Calculated properties

compound; space group; method; magnitude of e²qQ/h at the Mo site [MHz]; max. NQR freq. (Mo) [MHz]
Mo2NbV6; #12; r2SCAN meta-GGA; 1.22; 0.340